According to ωB97M-V//r2SCAN+rVV10, the reaction [C4H9O3P]H* + HfI4 → [C4H9O3P]HfI3* + HI at a full inhibitor layer of butylphosphonic acid (bound by BuPO3H2 + OH* → PC4H10O3* + H2O; 3.4 per nm²) on amorphous SiO2 surface with an OH density of 4.1 nm⁻² (in-plane cell area 1.45 nm²) (remark: not checked against measurements; one patch of a glass that a learned potential made; the slab has a lower form) has a TS energy relative to separated reactants of -1.77 eV and an activation barrier from the adsorbed state of 0.36 eV.
According to rev-vdW-DF2//r2SCAN+rVV10, the reaction MoCl5 → MoCl4* + Cl* at a full inhibitor layer of 1,2-ethanedithiol (bound by ethanedithiol → C2H4* + 2 S* + H2; 2.0 per nm²) on bare W(110) (1.48 nm² cell) (remark: not checked against measurements; from a constrained structure, not a true saddle; the inhibitors move aside, over an unknown barrier) has a TS energy relative to separated reactants of -1.72 eV and a ΔE_TS = E_TS(with inhibitor) − E_TS(without inhibitor), best site on each surface of 4.41 eV.
According to r2SCAN+rVV10, the reaction [C4H9S]* + SiH2(NEt2)2 → NEt2* + [C4H9S]SiH2(NEt2) (SiH2(NEt2)2 = bis(diethylamino)silane) at a full inhibitor layer of butanethiol (bound by BuSH → C4H9S* + ½ H2; 5.9 per nm²), less one molecule per cell, on clean Mo(110) surface (in-plane cell area 1.54 nm²) (remark: not checked against measurements; from a constrained structure, not a true saddle) has a TS energy relative to separated reactants of 4.44 eV and an activation barrier from the adsorbed state of 4.91 eV.
At the rev-vdW-DF2//r2SCAN+rVV10 level, the reaction N-H* + Ru(tmm)(CO)3 → N-Ru(CO)3(tmm·H)* (Ru(tmm)(CO)3 = tricarbonyl(trimethylenemethane)ruthenium) at a full inhibitor layer of pivalic acid (bound by tBuCOOH + NH2* → C5H9O2* + NH3; 3.4 per nm²), less one molecule per cell, on amorphous Si3N4 with 4.3 NH2 and 4.3 NH per nm² (1.16 nm² cell) (remark: not checked against measurements; from a constrained structure, not a true saddle; its edge-sharing tetrahedra may be unusually reactive; one patch of a glass that a learned potential made; the slab has a lower form) shows a TS energy relative to separated reactants of 1.73 eV, an activation barrier from the adsorbed state of 2.36 eV and a ΔE_TS = E_TS(with inhibitor) − E_TS(without inhibitor), best site on each surface of 1.34 eV.
According to ωB97M-V//r2SCAN+rVV10, the reaction O-[C2H6ClSi]* + MoO2Cl2 → O-MoOCl2(O[C2H6ClSi])* at a full inhibitor layer of dichlorodimethylsilane (bound by SiMe2Cl2 + H* → SiC2H6Cl* + HCl; 3.6 per nm²), less one molecule per cell, on amorphous Al2O3 with 7.2 OH per nm² (1.11 nm² cell) (remark: not checked against measurements; one patch of a glass that a learned potential made; the slab has a lower form) has a TS energy relative to separated reactants of 0.21 eV, an activation barrier from the adsorbed state of 0.90 eV and a reaction energy before product desorption, relative to the separated reactants of -1.12 eV.
At the optB88-vdW//r2SCAN+rVV10 level, the reaction HfCp(NMe2)3 → Hf(C5H5)(NMe2)2* + NMe2* (HfCp(NMe2)3 = (cyclopentadienyl)tris(dimethylamido)hafnium) at a full inhibitor layer of butanal (bound by butanal → C4H7O* + ½ H2; 3.8 per nm²) on clean Ru(0001) surface (in-plane cell area 1.57 nm²) (remark: not checked against measurements; an unconfirmed saddle) shows a TS energy relative to separated reactants of 1.48 eV, an activation barrier from the adsorbed state of 2.44 eV and a ΔE_TS = E_TS(with inhibitor) − E_TS(without inhibitor), best site on each surface of 3.19 eV.
According to r2SCAN+rVV10, the reaction Hf(NEtMe)4 → HfC12H32N4(H)* (in which the surface's O-H bond parts, with what it took from the surface in brackets; Hf(NEtMe)4 = tetrakis(ethylmethylamido)hafnium) at a full inhibitor layer of (dimethylamino)trimethylsilane (bound by SiMe3(NMe2) + H* → SiC3H9* + C2H7N; 2.5 per nm²) on amorphous HfO2 surface with an OH density of 6.7 nm⁻² (in-plane cell area 1.19 nm²) (remark: not checked against measurements; an unconfirmed saddle; one patch of a glass that a learned potential made) has a TS energy relative to separated reactants of -0.31 eV, an activation barrier from the adsorbed state of 0.66 eV and a ΔE_TS = E_TS(with inhibitor) − E_TS(without inhibitor), best site on each surface of 1.31 eV.
According to r2SCAN+rVV10, the reaction RuCp2 → C10H9Ru* + H* (by C-H scission, on the surface's metal atoms; RuCp2 = bis(cyclopentadienyl)ruthenium) at a full inhibitor layer of butylphosphonic acid (bound by BuPO3H2 → PC4H10O3* + ½ H2; 5.6 per nm²) on TiN (100), bare (in-plane cell area 1.78 nm²) (remark: not checked against measurements; a surface atom is drawn up, over an unknown barrier; from a constrained structure, not a true saddle; its electronic state is in doubt) has a TS energy relative to separated reactants of 10.56 eV, an activation barrier from the adsorbed state of 11.01 eV and a ΔE_TS = E_TS(with inhibitor) − E_TS(without inhibitor), best site on each surface of 9.82 eV.
At the ωB97M-V//r2SCAN+rVV10 level, the reaction O-[C3H9Si]* + Ru(EtCp)2 → O-Ru(EtCp)* + [C3H9Si]EtCp (Ru(EtCp)2 = bis(ethylcyclopentadienyl)ruthenium) at a full inhibitor layer of (dimethylamino)trimethylsilane (bound by SiMe3(NMe2) + H* → SiC3H9* + C2H7N; 3.4 per nm²) on amorphous TiO2 surface with an OH density of 4.1 nm⁻² (in-plane cell area 1.46 nm²) (remark: not checked against measurements; a higher saddle may lie on the way; one patch of a glass that a learned potential made) shows a TS energy relative to separated reactants of 3.42 eV and an activation barrier from the adsorbed state of 4.28 eV.
According to r2SCAN on r2SCAN+rVV10 geometries, the reaction Si-C + H2S → Si-SH + H-C of one molecule with one Si-C bond in hydrogenated amorphous silicon carbonitride (SiCN:H) with 39% H (modelled as Si36N22C28H54) (lowest found in a search over such bonds) (remark: barely checked against measurements; the glass is a bond-switching model; probably about 0.2 eV too low, to judge by coupled cluster on molecules; a higher saddle may lie on the way) has an E(TS) − E(free molecule) − E(empty glass) of 0.94 eV.
At the rev-vdW-DF2//r2SCAN+rVV10 level, the reaction Zr(NMe2)4 → C8H23N4Zr* + H* (by C-H scission; Zr(NMe2)4 = tetrakis(dimethylamido)zirconium) at a full inhibitor layer of butanethiol (bound by BuSH → C4H9S* + ½ H2; 6.1 per nm²), less one molecule per cell, on clean Cu(111) surface (in-plane cell area 1.48 nm²) (remark: not checked against measurements) shows a TS energy relative to separated reactants of 2.22 eV, an activation barrier from the adsorbed state of 2.76 eV and a ΔE_TS = E_TS(with inhibitor) − E_TS(without inhibitor), best site on each surface of 2.90 eV.
According to PBE0-D3(BJ) on r2SCAN+rVV10 geometries, the reaction Zr-O + NH3 → Zr-NH2 + H-O of one molecule with one Zr-O bond in amorphous-phase ZrO2 (minimum over the sampled bonds of this type) (remark: barely checked against measurements; a learned potential made the glass; probably about 0.2 eV too low, to judge by coupled cluster on molecules; the search is unsure in glasses with a metal; the molecule may have easier ways to react; the attacked bond doesn't fully break) has an E(TS) − E(free molecule) − E(empty glass) of 0.13 eV.